Simulation summary

crystal	space group	system	method	energy of the highest-frequency phonon mode [meV]
HfZr3C4	No. 221	-	DFT-r2SCAN	85
Ca3PtAl3Ge2	No. 189	-	PBEsol + SOC	42
Sc3Ge7	No. 65	-	DFT-r2SCAN	35
Co3Al9Si	No. 194	-	DFT-r2SCAN	55
Ga4As3P	No. 215	hole carriers	PBEsol on HSE06 bands + SOC	43
Ti4Ge3Si	No. 11	-	DFT-r2SCAN	51
Er2MgGe2	No. 127	-	DFT-r2SCAN	32
Sc2Rh3In	P-3m1	-	DFT-r2SCAN	38